With DFT-HSE06, we obtain for O vacancy near the amorphous HfO2/amorphous In2O3 interface (d = 2.6 Å into a-In2O3 from interface 2, 4 In nearest neighbors, EF − EV(a-In2O3) = 0, O2-molecule chemical potential) (remark: one site in one model; not converged with the cell's size; a lower structure may be missing; not checked against measurements) a defect formation energy in charge state +2 of -3.44 eV.
With optB88-vdW//rev-vdW-DF2, we obtain for Ta((CH3)3CN)(HN(CH3)2)(N(CH3)2)2N adsorbed on N-terminated ε-TaN(10-11) (remark: the same calculation in rev-vdW-DF2 missed its lab check) a formation energy relative to Ta(s), CH4(g), NH3(g) and H2(g) of 2.05 eV.
Calculations on CH3CHCH on the (110) surface of molybdenum with optB88-vdW//rev-vdW-DF2 (remark: the same calculation in rev-vdW-DF2 missed its lab check; some starts fell apart, so it may be short-lived) yield a formation energy w.r.t. CH4(g) + H2(g) of 1.37 eV.
Calculations on adsorbed Si2 on Si-terminated NbSi2(10-12) with RPBE//rev-vdW-DF2 (remark: the same calculation in rev-vdW-DF2 missed its lab check) yield a formation energy w.r.t. SiH4(g) + H2(g) of -0.55 eV.
Calculations on CCHCHCC(C)O on the (111) surface of iridium with optB88-vdW//rev-vdW-DF2 (remark: the same calculation in rev-vdW-DF2 missed its lab check) yield a formation energy referenced to gas-phase CH4, H2O and H2 of 7.08 eV.
With rev-vdW-DF2, we obtain for NiCp adsorbed on Al/Ni-terminated NiAl(110) (remark: this method missed its lab check) a ΔEf (vs. Ni(s), CH4(g), H2(g)) of 4.96 eV.
With RPBE//rev-vdW-DF2, we obtain for cyclo[C(C(CH)(CH3))CCHC(CH3)(O)CHCH] adsorbate on the (10-11) surface of ruthenium (remark: the same calculation in rev-vdW-DF2 missed its lab check) a formation energy referenced to gas-phase CH4, H2O and H2 of 11.33 eV.
With HSE06 (relaxed in HSE06), we obtain for amorphous indium gallium zinc oxide (In:Ga:Zn = 5:1:6 in atomic ratio) with interstitial fluorine (site where it relaxes to a fluoride ion in the -1 charge state, F coordinated to Zn (1.99 Å) and In (2.06 Å), Fermi level at the CBM, relative to ½F2) (remark: a learned potential made the glass; not checked against measurements; one site in one model) a formation energy in charge state -1 of -2.91 eV.
Calculations on oxygen interstitial in a-InGaZnO4 (at a site where it rests at charge 0 as a peroxide ion, with O bonded to Zn at 1.95 Å, Zn at 2.06 Å, and O bonded to Ga at 1.90 Å, In at 2.32 Å, Fermi level at the conduction band minimum, against ½O2) with DFT-HSE06 (remark: a learned potential made the glass; not checked against measurements, and a related check on crystals missed; a single hole may be bound too weakly; one site in one model) yield a formation energy in charge state -1 of 0.75 eV.
With RPBE, we obtain for the Al adatom on fcc Al(311) (in a larger cell of 132 sites, ideal cut) (remark: not checked against measurements) a formation energy E_f, bulk reference of 0.24 eV.
With RPBE//rev-vdW-DF2, we obtain for CH3CH2CH adsorbed on Al-terminated θ-CuAl2(001) (remark: the same calculation in rev-vdW-DF2 missed its lab check) a formation energy w.r.t. CH4(g) + H2(g) of 2.37 eV.
With r²SCAN+rVV10//rev-vdW-DF2, we obtain for adsorbed HCO on Si-terminated Mo3Si(110) (remark: the same calculation in rev-vdW-DF2 missed its lab check) a formation energy referenced to gas-phase CH4, H2O and H2 of 1.80 eV.
With DFT-HSE06, we obtain for oxygen vacancy (V_O) in amorphous indium gallium zinc oxide with In:Ga:Zn = 1:3:2 (average over 4 sites with 1 In + 2 Ga around the O site, EF at the CBM, relative to ½O2) (remark: a learned potential made the glass; not checked against measurements) a formation energy in charge state +2 of 4.42 eV.
Calculations on cyclo[CCCH(O)CHCHCH]* on Rh(211) with RPBE//rev-vdW-DF2 (remark: the same calculation in rev-vdW-DF2 missed its lab check) yield a formation energy referenced to gas-phase H2O, CH4 and H2 of 8.90 eV.
With r²SCAN+rVV10//rev-vdW-DF2, we obtain for Si-terminated hexagonal MoSi2(10-11) with adsorbed SiHI (remark: the same calculation in rev-vdW-DF2 missed its lab check; the surface itself rearranges; some starts fell apart, so it may be short-lived) a formation energy referenced to gas-phase SiH4, HI and H2 of -1.90 eV.
Calculations on SiH2CH3 adsorbed on the Si-terminated (112) surface of tetragonal WSi2 with optB88-vdW//rev-vdW-DF2 (remark: the same calculation in rev-vdW-DF2 missed its lab check; some starts fell apart, so it may be short-lived) yield a formation energy referenced to gas-phase CH4, SiH4 and H2 of -0.70 eV.
Calculations on AlCl2 adsorbed on Al-terminated RuAl(100) with optB88-vdW//rev-vdW-DF2 (remark: the same calculation in rev-vdW-DF2 missed its lab check) yield a ΔEf (vs. Al(s), HCl(g), H2(g)) of -3.35 eV.
Calculations on SiClF2 adsorption on Si-terminated MnP-type RhSi(011), axes ordered b < a < c with RPBE//rev-vdW-DF2 (remark: the same calculation in rev-vdW-DF2 missed its lab check; some starts fell apart, so it may be short-lived) yield a formation energy (gas-phase reference states: HF, SiH4, HCl, H2) of -3.40 eV.
Calculations on a substitutional fluorine impurity (F_O) in amorphous In-Ga-Zn-O of composition In:Ga:Zn = 1:4:1 (O site, pre-defect bonds to Ga of 1.90/1.90/1.92 Å, EF = EC, vs. ½F2 and ½O2) with DFT-r2SCAN (remark: a learned potential made the glass; not checked against measurements; one site in one model; may include the glass's own relaxation) yield a formation energy in charge state +1 of -0.13 eV.
Calculations on Ti(N(CH3)2)2Cp adsorbed on Si-terminated C49-TiSi2(021) (axes a < c < b) with r²SCAN+rVV10//rev-vdW-DF2 (remark: the same calculation in rev-vdW-DF2 missed its lab check; some starts fell apart, so it may be short-lived) yield a formation energy relative to Ti(s), CH4(g), NH3(g) and H2(g) of 6.74 eV.
With rev-vdW-DF2, we obtain for adsorbed Co(CH2CHCH2)(CO) on CoSi(100) (mixed Co/Si termination, 12.8 Si/nm² preadsorbed) (cell cross-section 1.17 nm^2) (remark: this method missed its lab check on clean surfaces) a formation energy relative to Co(s), CH4(g), H2O(g) and H2(g) of 3.47 eV and a change in E_ads with respect to the pristine surface (positive = less strongly bound) of 0.32 eV.
Calculations on adsorbed SiF3 on Si-terminated CoSi2(111) with optB88-vdW//rev-vdW-DF2 (remark: the same calculation in rev-vdW-DF2 missed its lab check) yield a formation energy referenced to gas-phase HF, SiH4 and H2 of -4.87 eV.
With rev-vdW-DF2, we obtain for BH2 on the (110) surface of tungsten (remark: this method missed its lab check) a formation energy w.r.t. BH3(g) + H2(g) of -2.65 eV.
With r²SCAN+rVV10//rev-vdW-DF2, we obtain for Ti(HI)NI2 adsorbed on N/Ti-terminated TiN(100) (remark: the same calculation in rev-vdW-DF2 missed its lab check; a bond is so stretched that an adsorbate may be little more than its pieces) a formation energy relative to Ti(s), HI(g), NH3(g) and H2(g) of -5.68 eV.